First-principles data

We ran rSCAN on trigonal GaInSc2O6 (P-3m1) and found that its hole effective mass (harmonic mean over directions) is 0.776 m0.